GaInAl₂N₄ (C2/m, #12), at the lattice parameters of ScInAl₂N₄ by r2SCAN => Debye temperature Θ_D from the average sound velocity 682.1 K
Lu₄AlSiNO₈ (P2₁/c, #14) by HSE06 => Debye temperature Θ_D from the average sound velocity 434.0 K